First-principles data

* Sc2AlB6 (P6/mmm): DFT (r2SCAN) B–B nearest-neighbor distance 1.78 Å, Al–B nearest-neighbor distance 2.47 Å, Sc–B nearest-neighbor distance 2.48 Å
* Au3SnP7 (P21/m): GW (G0W0@HSE06) calculated direct band gap 0.75 eV, QP weight at the VBM 0.78, QP renormalization factor Z_CBM 0.80, calculated E_g (with SOC) 0.48 eV, calculated smallest direct gap including spin–orbit coupling (SOC) 0.77 eV
* Bi2HgO4 (C2/m): hybrid DFT (HSE06) calculated band gap 3.04 eV
* Pd4Cu3Sn (P4/mmm): DFT (r2SCAN) Pd–Cu nearest-neighbor distance 2.62 Å, Pd–Sn nearest-neighbor distance 2.67 Å
* Ag6F5 (C2/m): DFT (r2SCAN) ε_2^inter(0.5 eV) 0.00, ε_2^inter(0.75 eV) 0.00, ε_2^inter(1 eV) 0.25, ε_2^inter(1.25 eV) 2.6, ε_2^inter(1.5 eV) 2.8, ε_2^inter(2 eV) 5.0
* La3Mg2Sb3O14 (R-3m): DFT (r2SCAN) average volume of lanthanum atoms by Bader partitioning 17.8 Å^3, average volume of magnesium atoms by Bader partitioning 5.3 Å^3, average volume of antimony atoms by Bader partitioning 9.0 Å^3, average volume of oxygen atoms by Bader partitioning 14.1 Å^3
* Ti2TaZn3 (P4/mmm): DFT (r2SCAN) shear modulus G 74.9 GPa, Young's modulus of elasticity 189 GPa, Poisson's ratio 0.26, mass per unit volume 8.45 g/cm^3, inverse volume compressibility 133 GPa, universal elastic anisotropy (A_U) 1.2
* GeCPH6Cl3 (P1): r2SCAN+rVV10 splitting of the top two valence bands 1.41 eV
* PbGe(BO3)2 (R-3): DFT (r2SCAN) magnitude of the O quadrupole coupling constant 5.18 MHz, max. NQR freq. (O) 1.37 MHz
* BaInSe2 (P21/c): r2SCAN+rVV10 average volume of barium atoms by Bader partitioning 28.4 Å^3, average volume of indium atoms by Bader partitioning 26.5 Å^3, average volume of selenium atoms by Bader partitioning 39.7 Å^3
* TlPbSbCl6 (P-31c): r2SCAN+rVV10 Sb–Cl nearest-neighbor distance 2.67 Å, Pb–Cl nearest-neighbor distance 2.89 Å, Tl–Cl nearest-neighbor distance 3.15 Å
* Ca2Cu3 (Cmce): DFT (r2SCAN) elastic constant C44 23.7 GPa, elastic constant C55 37.8 GPa, elastic constant C66 22.8 GPa
* C4H10Co2Cs2O12P4 (P21/c): r2SCAN+rVV10 largest magnetic moment from the spin density integrated over an atomic sphere 2.46 μ_B, average spin splitting in the highest 1 eV of occupied states 0.004 eV, avg. spin splitting (CBM to CBM + 1 eV) 0.005 eV, ΔE (lowest non-altermagnetic order minus lowest altermagnetic order) 0.0 meV per magnetic atom
* YNiZnGe2 (I-4m2): DFT (r2SCAN) Y 4d electron count per atom (filled states) 2.3, mean energy of the filled yttrium 4d states measured from the Fermi level -2.92 eV, Ni 3d electron count per atom (filled states) 9.0, mean energy of the filled nickel 3d states measured from the Fermi level -1.95 eV, Zn 3d electron count per atom (filled states) 9.9, mean energy of the filled zinc 3d states measured from the Fermi level -8.14 eV
* Na8PbO6 (R-3): hybrid DFT (HSE06) calculated direct band gap 2.75 eV, calculated E_g (with SOC) 2.73 eV, calculated smallest direct gap including spin–orbit coupling (SOC) 2.74 eV
* CaTeO4 (P2/c): DFT (r2SCAN) average volume of calcium atoms by Bader partitioning 11.7 Å^3, average volume of tellurium atoms by Bader partitioning 9.0 Å^3, average volume of oxygen atoms by Bader partitioning 14.6 Å^3